[DFT (r2SCAN)] orthorhombic CdMg2STe2 (space group C222): mean atomic volume = 27 Å^3/atom
[DFT-PBEsol] triclinic In3GaS2Te4 (space group P1): mean atomic volume = 32 Å^3/atom
[DFT (r2SCAN)] tetragonal NaMg2AlS4 (space group I-42m), biaxially strained by +1.2% in the (100) plane: mean atomic volume = 23 Å^3/atom
[PET-MAD-S 1.6 (machine-learned potential)] hexagonal Hf4AlPC2 (space group P-6m2): mean atomic volume = 16 Å^3/atom
[TPSSh] trigonal KLiCdS2 (space group P3m1): mean atomic volume = 24 Å^3/atom
[PET-OMat-S (machine-learned potential)] monoclinic Cs2NaTaTe2Se2 (space group C2): mean atomic volume = 41 Å^3/atom
[DFT-PBEsol] monoclinic SrCa3Sb4N4 (space group Cm): mean atomic volume = 21 Å^3/atom
[DFT-PBEsol] Li2TlRhO4 (space group P2/m): mean atomic volume = 11 Å^3/atom
[MS1] tetragonal RuPtGa2 (space group P4/mmm): mean atomic volume = 14 Å^3/atom
[r2SCAN+rVV10] rhombohedral CsClF6 (space group R-3m), +1% uniaxial deformation along [11-20]: mean atomic volume = 17 Å^3/atom
[PET-MAD-S 1.6 (machine-learned potential)] orthorhombic Ga2AlN2P (space group Imm2), biaxially strained by +1.6% in the (001) plane: mean atomic volume = 14 Å^3/atom
[PET-OMAD-S (machine-learned potential)] rhombohedral HgPb3Se3Te (space group R3m), 8 GPa: mean atomic volume = 23 Å^3/atom